Computed values

Fe2PtNi (Cmmm) by r2SCAN+rVV10 => calculated band gap E<sub>g</sub> 0.00 eV
t-PtBi<sub>2</sub> by SevenNet-0 (machine-learned potential) => E<sub>f</sub> -0.24 eV atom⁻¹
Tl<sub>3</sub>Ge (P6<sub>3</sub>/mmc) by PBE (remark: doubtful: it relaxed to a cell whose proportions differ from the given one's by over 8%) => volume per atom 29.0 Å³ per atom
LiAgFeNi<sub>3</sub>O<sub>8</sub> (R3m) by PET-OMat-S (machine-learned potential) => volume per atom 10.8 Å³ per atom